Simulation summary

Q: What does r2SCAN meta-GGA give for Hf3TaSe7Te (P3m1)?
A: The near-Fermi-level density of states (DOS, window half-width ≈ 0.4 eV) is 0.257 states/eV per atom.

Task: estimate the HSEsol result for a sheet of tetragonal BiOI (P4/nmm) (2 layers).
Answer: theoretical minimum vertical band gap 2.574 eV
When bulk BiOI (P4/nmm) is measured, the smallest direct gap is 1.94 eV (298 K, optical absorption).

Task: estimate the r2SCAN+rVV10 result for a (010)-oriented Hg3Se2Te2Zn surface (No. 8) (film 8.7 angstroms in thickness).
Answer: electron affinity χ 4.30 eV

Task: estimate the rev-vdW-DF2 result for Sn2Re2AsS7 (Cm) (middle pair).
Answer: near-Fermi-level density of states (DOS, window half-width ≈ 0.4 eV) 0.295 states/eV per atom

Q: What does GGA-PBEsol give for N substituting for O in 2H-CuGaO2 (P63/mmc) (1 in 16)?
A: The largest single-site spin moment (m_max) is 0.133 μB.

Q: What does GGA-PBE give for a (100)-oriented ordered In0.4Ga0.6As surface (No. 44) (film 6.3 angstroms in thickness)?
A: The electron affinity χ is 4.52 eV.

Q: What does DFT-LDA give for a (0001)-oriented C40 NbSi2 surface (No. 180) (film 8.8 angstroms in thickness)?
A: The work function Φ is 4.23 eV.
When NbSi2 (P6222) is measured, the work function is 4.19 eV (298 K).

Q: What does GGA-PBE give for a neutral gallium interstitial in AlGaIn2N4 (No. 82) (32-atom supercell, elemental reference states)?
A: The formation enthalpy is 6.31 eV.

Q: What does GGA-PBE give for a (010)-oriented Mo4V surface (No. 69) (film 8.9 angstroms in thickness)?
A: The surface energy σ is 2.79 J/m^2.

Q: What does r2SCAN+rVV10 give for a neutral arsenic-on-phosphorus antisite defect in AsGa3PSb (No. 156) (periodic cell with 24 atoms)?
A: The near-Fermi-level density of states (DOS, window half-width ≈ 0.4 eV) is 0.024 states/eV per atom.

Q: What does PET-OMAD-S (machine-learned potential) give for TaTi2W3 (No. 156)?
A: The lowest zone-center optical phonon frequency (negative if imaginary) is 112.7 1/cm.

Task: estimate the GGA-PBE result for a (001)-oriented ordered Hf0.5Zr0.5O2 surface (No. 4) (film 10.6 angstroms in thickness).
Answer: average nearest-neighbor distance ⟨dNN⟩ 2.046 angstrom, vertical distance between the film's topmost and bottommost nuclei 9.799 angstrom and minimum nearest-neighbour distance 1.928 angstrom

Q: What does GGA-PBEsol give for a neutral Ti vacancy (site 1 of 3) in ZrTi3O8 (P2) (24-atom cell)?
A: The total spin moment ms of the cell is 4 μB and the largest single-site spin moment (m_max) is 0.636 μB.

Q: What does MACE-MPA-0 (machine-learned potential) give for IrPtGeSi (Pmn21)?
A: The shear modulus (VRH average) is 73.40 GPa, the Young's modulus E in the Hill approximation is 195.3 GPa, the ν_VRH is 0.330, the longitudinal acoustic velocity (polycrystalline average) is 4.718 km s⁻¹, the polycrystalline transverse sound velocity is 2.376 km s⁻¹ and the θD from the mean sound velocity is 317.6 K.

Task: estimate the SevenNet-l3i5+D3(BJ) (machine-learned potential) result for a neutral Li interstitial in ZrO2 (P42/nmc) (48-atom cell, Zr-rich).
Answer: formation enthalpy -0.05 eV

Task: estimate the SevenNet-0 (machine-learned potential) result for fluorine on the oxygen site in OSSn (No. 198) (sublattice concentration 1/16).
Answer: substitutional energy -0.76 eV